An inhibitor layer of pyridine (bound by pyridine → C5H4N* + H*) on bare C54 TiSi2(001) surface (1.57 nm² surface unit cell, packing density 0.6 molecules/nm²) was studied in r2SCAN+rVV10 (remark: the slab has a lower form), where its mean d(C-Ti) of the bonds to the surface equals 2.63 Å, its mean d(C-Si) of the bonds to the surface equals 1.87 Å, its mean d(N-Ti) of the bonds to the surface equals 2.18 Å, its mean Bader charge of the largest adsorbed fragment of a molecule equals -1.04 e and its difference in cell dipole moment, inhibited minus uninhibited surface (positive if its positive end points outward) equals 0.30 e Å.